First-principles data

Formula & Symmetry & System & Theory & Remark & Vacuum work function [eV] \\
\hline
CaMgPt$_{2}$Al & #119 & (100) slab, film 12.3 angstroms in thickness & v2-sregTM & - & 3.72 \\
Au$_{3}$Ag$_{2}$In$_{2}$ & #12 & (100) slab, film 11.8 angstroms in thickness & DFT (PBEsol) & - & 4.38 \\
Pt$_{4}$NiAg & #123 & (110) slab, film 7.8 angstroms in thickness & BEEF-vdW & - & 5.48 \\
CaScSe2 & R-3m & (11-20) surface, 7.9 Å film & DFT (LDA) & - & 3.07 \\
In$_{3}$BiTe & #11 & (010) slab, film 4.7 angstroms in thickness & DFT (r2SCAN) & - & 4.16 \\
MoPt$_{4}$ & #139 & (110) slab, film 3.9 angstroms in thickness & DFT (r2SCAN) & - & 5.34 \\
InBiS & - & I substituting for S in a sheet, 1 in 12 & DFT (PBEsol) & - & 3.44 \\
Pd$_{3}$AgZn & #12 & (001) slab, film 14.1 angstroms in thickness & DFT (PBEsol) & - & 4.57 \\
MnNi$_{4}$Ge & - & (100)-cut slab, ~11 Å thick, indexed on the ordered crystal's axes, outermost Ni replaced by Pd & hybrid DFT (HSE06) & doubtful & 4.30 \\
MgPtIn & I4mm & (100) surface, 15.6 Å film & DFT (r2SCAN) & - & 3.92 \\
Ag$_{2}$Te$_{2}$S & #12 & (010) slab, film 6.4 angstroms in thickness & hybrid DFT (HSE06) & - & 5.12 \\
TiNiAl$_{2}$ & #156 & (11-20) slab, film 5.6 angstroms in thickness & DFT (r2SCAN) & - & 3.75 \\
Au2AgAl & P4/mmm & (110) surface, 4.4 Å film & AM05 & - & 4.34 \\
TiFe$_{2}$Al$_{5}$ & #139 & (100) slab, film 9.8 angstroms in thickness & hybrid DFT (HSE06) & - & 4.37 \\
TaWMo2 & Imm2 & (010) surface, 9.0 Å film & DFT (r2SCAN) & - & 4.61 \\
MgPd$_{5}$Al$_{4}$ & #123 & (110) slab, film 6.4 angstroms in thickness & DFT (r2SCAN) & - & 4.64 \\
AgCu$_{4}$Al$_{3}$ & #156 & (11-20) slab, film 6.8 angstroms in thickness & vdW-DF2 & - & 4.33 \\
SrMgAu$_{5}$ & #119 & (100) slab, film 7.1 angstroms in thickness & DFT (PBEsol) & doubtful & 4.46 \\
Hf$_{2}$ZnIn & - & (110)-cut slab, ca. 8 Å thick, outermost indium exchanged for magnesium & DFT (PBEsol) & - & 3.96 \\
La$_{3}$CoAl$_{3}$Si$_{2}$ & - & (10-10)-cut slab, ~12 Å thick, indexed on the ordered crystal's axes, outermost La replaced by Y & rMS-RPBEl & - & 3.08 \\
TiAuZn$_{2}$ & #216 & (110) slab, film 6.6 angstroms in thickness & DFT (r2SCAN) & - & 4.46 \\
VCo$_{2}$Ga$_{3}$ & #123 & (110) slab, film 3.9 angstroms in thickness & DFT (r2SCAN) & - & 4.52 \\
Ni5AlSe2 & I4/mmm & sheet, 3 layers & HSE06+D3(BJ) & - & 5.01 \\
Pt5PdCu4 & P4/mmm & (110) surface, 7.7 Å film & HISS & - & 5.21 \\
Mg$_{4}$AgIn$_{5}$ & - & (110)-cut slab, ca. 9 Å thick, outermost indium exchanged for gallium & DFT (r2SCAN) & - & 3.86 \\
Mg$_{2}$Ru$_{2}$Sn & - & (100)-cut slab, roughly 10 angstroms thick, using the ordered phase's crystallographic axes & DFT (PBEsol) & - & 3.92 \\
V$_{2}$MoGe$_{6}$ & #21 & (001) slab, film 6.6 angstroms in thickness & DFT (r2SCAN) & doubtful & 4.32 \\
Ca$_{2}$Mg$_{2}$Cu & - & (11-20)-cut slab, ~8 Å thick, indexed on the ordered crystal's axes, outermost Ca replaced by Ba & DFT (r2SCAN) & - & 2.61 \\
CoPtNi3Al3 & P4mm & (110) surface, 10.0 Å film & hybrid DFT (HSE06) & - & 4.87 \\
W3MoC4 & - & (100) film, about 7 Å thick ({11-20} on the underlying hexagonal axes), with Nb for the outermost Mo & DFT (PBEsol) & - & 4.46 \\
Fe$_{5}$Ga & #65 & (100) slab, film 5.9 angstroms in thickness & DFT (r2SCAN) & - & 4.72 \\
HfTi$_{2}$N$_{2}$ & #71 & (100) slab, film 4.6 angstroms in thickness & hybrid DFT (HSE06) & - & 3.18 \\